Calculations on Ba3O2Br2 [C2/m] with r2SCAN+rVV10 yield a distance to the next valence band of 0.54 eV.